First-principles data

1. aluminium phosphate (AlPO<sub>4</sub>) (space group P2<sub>1</sub>): DFT-r2SCAN (remark: signs depend on the cell's orientation) piezoelectric matrix element d<sub>14</sub> (strain-charge form) 0.5 pC/N, piezoelectric matrix element d<sub>16</sub> (strain-charge form) 2.5 pC/N, piezoelectric matrix element d<sub>21</sub> (strain-charge form) 2.0 pC/N, piezoelectric matrix element d<sub>22</sub> (strain-charge form) -2.2 pC/N, piezoelectric matrix element d<sub>23</sub> (strain-charge form) 1.4 pC/N, piezoelectric matrix element d<sub>25</sub> (strain-charge form) -2.1 pC/N
2. MgHgSe<sub>2</sub> (space group R3m): r2SCAN+rVV10 and r2SCAN (remark: signs depend on the cell's orientation) piezoelectric matrix element d<sub>15</sub> (strain-charge form) 0.5 pC/N, piezoelectric matrix element d<sub>22</sub> (strain-charge form) 8.6 pC/N, piezoelectric matrix element d<sub>31</sub> (strain-charge form) 4.0 pC/N, piezoelectric matrix element d<sub>33</sub> (strain-charge form) -8.7 pC/N